Calculated properties

Cu₂ZnGeS₂Se₂ [Fmm2, No. 42], point defect Ga_Ge, doped with 20% gallium by DFT (LDA) => calculated HOMO-LUMO gap 0.000 eV
AlSn5Ge8Te14 [P1], close pair by BEEF-vdW => calculated HOMO-LUMO gap 0.000 eV
Cd₂HgTe₃ [C2, No. 5], vanadium atom occupying a Cd lattice site, doped with 25% vanadium by hybrid DFT (HSE06) (remark: doubtful: the moment doesn't fit the electron count, so bands are partly filled on this k-mesh) => calculated HOMO-LUMO gap 0.000 eV, net spin magnetic moment per cell 2.625 μB, largest local spin magnetic moment μ_spin 2.527 μB
Cd4HgSe2Te3 [Cm], Bi substituting for Te (site 2 of 3), 1 in 9 by hybrid DFT (HSE06) => calculated HOMO-LUMO gap 0.000 eV
tantalum phosphide (TaP) [I4₁md, No. 109] by hybrid DFT (HSE06) => calculated HOMO-LUMO gap 0.101 eV
ordered K₀.₅Na₀.₅MgP [P4mm, No. 99], neutral point defect Va_P (site 2 of 2), 24-atom supercell by HISS => calculated HOMO-LUMO gap 0.000 eV
ordered In₀.₂₅Al₀.₇₅As₀.₅Sb₀.₅ [P-4m2, No. 115], neutral point defect Va_As, 32-atom supercell by DFT (LDA) => calculated HOMO-LUMO gap 0.000 eV
ordered NbAs₀.₅P₀.₅ [C2, No. 5] by hybrid DFT (HSE06) => calculated HOMO-LUMO gap 0.000 eV
Cd3O2S [Cc], Se substituting for S, 1 in 6 by vdW-DF3-opt1 => calculated HOMO-LUMO gap 0.109 eV
MgAg₂SnTe₄ [I-42m, No. 121] by DFT (PBEsol) => calculated HOMO-LUMO gap 0.016 eV
barium indate (Ba₂In₂O₅) [Pmm2, No. 25], point defect Cd_In (6-fold site), doped with 25% cadmium by r2SCANh => calculated HOMO-LUMO gap 0.000 eV
BaFeO₆I [P312, No. 149], neutral point defect Va_O, 27-atom supercell by DFT (PBEsol) (remark: not the ground state) => calculated HOMO-LUMO gap 0.061 eV
ordered In₀.₈₇₅Al₀.₁₂₅P₀.₅As₀.₅ [Pm, No. 6], point defect Si_As (site 3 of 4), doped with 12.5% silicon by DFT (PBEsol) => calculated HOMO-LUMO gap 0.000 eV
ZrSnSe₄ [Pmn2₁, No. 31] by HSE06+D3(BJ) => calculated HOMO-LUMO gap 0.131 eV
Al₆C₃N₂ [R-3m, No. 166], point defect B_C (4-fold site), substitution level 1/12 by DFT (r2SCAN) => calculated HOMO-LUMO gap 0.000 eV
YTiSi₂O₇ [C2, No. 5], neutral point defect Va_Si, 33-atom supercell by r2SCAN0 => calculated HOMO-LUMO gap 3.675 eV, net spin magnetic moment per cell 1 μB, largest local spin magnetic moment μ_spin 0.742 μB